Simulation summary

We ran HSE06 on an N dangling bond (backed by two Si) near the interface of Si3N4 on Si(001) (0.1 Å into the Si from interface 2) (remark: one site in one model; this method failed its lab check) and found that its 0/-1 trap level above the silicon valence band edge is 0.11 eV.
When a defect pair of nitrogen at the oxygen position and aluminum at the zinc position (N_O–Al_Zn) in ZnO (zinc monoxide) (charge 0, Cs symmetry, local vibrational mode: the 3rd highest of 9) is calculated with HSE06 at r2SCAN's lattice (remark: its lab check passed, but had no case like this), the harm. freq. is 653 cm⁻¹.
When an O atom (bonded to 3 In at 2.01 to 2.13 Å) in amorphous In-Ga-Zn-O (In:Ga:Zn = 2:1:1) (quenched sample no. 7, free of defects) is calculated with HSE06 on r2SCAN geometries (remark: such values missed their lab check; a learned potential made the glass), the electric quadrupole coupling constant C_Q of the O-17 nucleus is 4.96 MHz.
We ran r2SCAN on interstitial C at the asymmetric 53° grain boundary (12 -10 -2 3)/(-4 -6 10 13) in hcp Ru (site ranked 1 of 123 from the most stable by a learned potential, 0.77 solute atoms per nm²) (remark: not checked against measurements) and found that its segregation energy vs. lowest-energy bulk site in Ru (E_seg < 0: bound) is -1.56 eV.
We ran LC-ωPBE-D3(BJ)/SMD//B3LYP-D4 on the aqueous cleavage of the Ge-H bond of Ge(GeH3)2(SiH3)-H (a cluster model of SiGe) by HF2⁻ (3 further explicit waters, etchant at 1 mol/L, direct path with no adduct) (remark: this method missed its lab check; ωB97M-V's barriers for Ge and SiGe are far above those from measured etch rates) and found that its Gibbs free energy of activation ΔG‡ at 25 °C for the greatest climb from the reactants or any previously reached minimum is 142.8 kJ/mol and its common logarithm of the transition-state theory (TST) rate per bond per second in 1 molar etchant at 25 °C is -12.2.
We ran rev-vdW-DF2//r2SCAN+rVV10 on the etch step (*O)2(*SiH)SiF + HF(g) + H2O(g) → (*O)(*SiH)SiF2 + *OH + H2O(g) (HF breaking the Si-O back bond, with H2O as the proton's relay; O inserted in two of its back bonds) on Si(100)-(2×1), with one H on each dimer atom (1.18 nm² cell) (remark: not checked against measurements) and found that its E_coads (both molecules before reaction, negative when bound) is -0.83 eV, its ΔE (separated reactants → separated products) is -0.58 eV, its energy of reaction from infinitely separated reactants to surface-bound products prior to desorption is -0.87 eV and its E_des of the gaseous product is 0.29 eV.
When the gas-phase ion-pair formation e⁻ + TiF(NH3) → Ti(NH3)⁺ + F⁻ + e⁻ is calculated with B2GP-PLYP-D3(BJ)//ωB97X-D3(BJ) (remark: not checked against measurements; a ground state's spin is unsure), the reaction threshold energy from thermochemistry at 0 K is 7.99 eV.
We ran r2SCAN+rVV10 on a free-standing (001) film of 2 cation layers cut from polar orthorhombic (Pca21) ZrO2 (polar axis c, with 2 H2O taken up on each face and 1 × (H⁺ taken off on the positive face and H⁺ added on the negative face) per 27 Å² cell) (remark: the same calculation in HSE06 missed its lab check; sensitive to the arrangement of H; the k-mesh can miss a band edge) and found that its ionization energy from the bulk VBM at the positive polar surface is 6.23 eV and its bulk-referenced ionization potential of the negatively polarized surface is 5.86 eV.